Calculated properties

Compound, Space group, System, Theory, Remark, Result
In2SbAs, Pmm2, -, GGA-PBE, -, enthalpy of formation -0.16 eV per atom
GeSiCSn, Pmm2, at 8 GPa, DFT-LDA, -, average DOS within approximately ±0.2 eV of the Fermi level 0.254 states/eV per atom; ⟨vF⟩ 8.627 10⁵ m/s
ScInN2, P3m1, -, GGA-PBEsol, -, lowest Γ-point phonon frequency excluding acoustic modes (imaginary reported as negative) 121.5 cm-1; average ε∞ 6.943
orthorhombic tridymite (SiO2), C222_1, +2% (001) biaxial strain, non-SCC DFTB (tight binding), -, strain-induced change in total energy 2.654 meV per atom; average in-plane stress (σxx + σyy)/2 (tensile > 0) 1.522 GPa
zinc-blende BiGa, F-43m, -, GGA-PBE, -, Poisson's ratio νH in the Hill approximation 0.269; polycrystalline longitudinal sound velocity 3.022 km s⁻¹; transverse sound velocity vt of the polycrystalline aggregate 1.699 km s⁻¹; elastic-constant Debye temperature TD 174.7 K
HfBr2, -, atomically thin sheet, r²SCAN, -, electron affinity 3.40 eV
MoW7, P-4m2, -2% [110] uniaxial strain, r²SCAN, doubtful, average DOS within approximately ±0.2 eV of the Fermi level 0.355 states/eV per atom
Ti2GeO6, C222, "+2.4% uniaxial strain along [100], other dimensions held", GGA-PBEsol, -, "strain-induced change in total energy 3.169 meV per atom; uniaxial stress (+ tensile, − compressive) 2.571 GPa"
MgCaOS, R3m, -, WC, -, computed band gap 2.13 eV
TlNaF4, R-3m, -, DFT-LDA, -, V/N 12.7 A^3/atom
Cu3Ir, Pmm2, -, MACE-MPA-0 (machine-learned potential), -, lowest Γ-point phonon frequency excluding acoustic modes (imaginary reported as negative) 87.42 cm-1
Sn2TiS4Se2, -, atomically thin sheet, WC, doubtful: the gap is so narrow that the bands may be inverted, average electron effective mass 0.78 m_0
Bi3Sb5, Cm, Cm order with 58% unlike pairs, r²SCAN, doubtful: it includes the strain energy of another functional's geometry, enthalpy of formation 0.00 eV per atom
Sb2Fe4O9, Cc, -, r²SCAN, -, maximum site-projected spin moment 3.690 Bohr magnetons
MnHfO3, R3c, "+1.5% biaxial strain in the (0001) plane, other dimensions held", PBEsol+U, -, net spin moment 0.00 Bohr magnetons per atom
CoRu3, P-6m2, -, GGA-PBE, doubtful, average DOS within approximately ±0.2 eV of the Fermi level 1.265 states/eV per atom; ⟨vF⟩ 3.800 10⁵ m/s
BN, P-6m2, -, non-SCC DFTB+LJ (tight binding), doubtful: it includes the strain energy of another functional's geometry, ΔE relative to P63/mmc 6.52 meV per atom
CoRu3Mo3, R3m, +3% (0001) biaxial strain, PET-OMat-S (machine-learned potential), -, V/N 14.8 A^3/atom
CaZnO2, R-3m, R-3m order with 38% unlike pairs, r²SCAN, -, computed band gap 2.87 eV
Mg8S3Se5, R3m, -, r²SCAN, -, "volumetric mass density 2.870 g cm⁻³; average nearest-neighbor distance 2.502 Å; unit-cell edge length a 4.121 Å; length of lattice vector c 80.88 Å; ⟨dNN⟩ (Mg site, 4-fold coordination) 2.526 Å"
nickeline (NiAs), -, +1% (10-10) biaxial strain, GGA-PBE, -, lowest Γ-point phonon frequency excluding acoustic modes (imaginary reported as negative) 119.4 cm-1
Mn2PtZn, P4/mmm, -, GGA-PBE, -, average DOS within approximately ±0.4 eV of the Fermi level 0.764 states/eV per atom; maximum site-projected spin moment 3.552 Bohr magnetons
InCu3Sr2O7, Pmmm, -, GGA-PBE, -, maximum distance from In to its first-shell neighbors 2.361 Å
NaHg2, P6/mmm, -, CHGNet 0.3.0 (machine-learned potential), without LO-TO splitting, maximum zone-center phonon frequency (no LO-TO splitting) 51 cm-1